DyMgB4 (Cmmm), (010) surface / r2SCAN / specific surface energy 2.00 J m-2
tetragonal CaGa2O4 (P4_122), temperature: 300 / Boltzmann equation in PET-MAD, on a structure that the potential relaxed and DFT didn't / average lattice thermal conductivity at 300 K from the Boltzmann transport equation with a machine-learned potential 9.61 W/m-K / κL along the highest-κL direction (BTE, MLIP, 300 K) 11.19 W/m-K / lattice contribution to the thermal conductivity at 300 K, minimized over direction (Boltzmann equation, ML interatomic potential) 8.82 W/m-K / max-to-min anisotropy ratio of the phonon thermal conductivity at 300 K from BTE calculations with a machine-learned force field 1.27 / isotropic average of κl at 300 K in the absence of isotopic disorder (MLFF-based Boltzmann transport calculation) 9.66 W/m-K / phonon ⟨Γ/ω⟩ at 300 K (MLIP, BTE) 1.90 %
hexagonal Mg2Cu3Zn (P6_3/mmc) / PBEsol / mean atomic volume 14.2 Å³/atom
orthorhombic Ti3MoC3 (Cmcm) / r2SCAN, from the optical spectrum / plasma frequency ωp of the free electrons 3.00 eV
monoclinic FeV2O6 (C2/c) / r2SCAN+U / net spin moment 0.00 μB per atom
Ba4IrPt (R-3m) / r2SCAN / incompressibility 13 GPa
rhombohedral Zn2Ga2O5 (R3m) / HSE06 / calculated smallest direct gap 3.00 eV
orthorhombic Cs2LiTaO4 (Pca2_1), gap: HSE06, wavelength: 470, thickness: 500 / r2SCAN with independent particles and HSE06's gap, where absorption reaches 1 per μm (remark: 0.62 eV above the gap) / threshold energy hν for an absorption coefficient of 1 per micron 6.53 eV
monoclinic Ca2Sn3O8 (C2/m) / r2SCAN / density ρ 5.20 g/cm^3 / energy above the convex hull of competing phases 17 meV/atom / atomisation energy per atom 5.16 eV per atom
orthorhombic Sr2In (Pnma), spin-orbit: if heavy / r2SCAN / logarithmic moment ω_log of the Eliashberg spectral function at the r2SCAN level, after any spin-orbit correction 6.3 meV / r2SCAN London penetration depth λL in the clean limit, including any SOC correction 151 nm / ξ0 (clean limit, r2SCAN + any SOC correction) 1836 nm / λ⟨ω²⟩ (r2SCAN, with any SOC correction) 29 meV²
K3BaCoHf4O12 (P3m1) / r2SCAN+rVV10 / E_f -3.04 eV per atom
hexagonal WOsB4 (P-6m2) / r2SCAN / E_f -0.30 eV per atom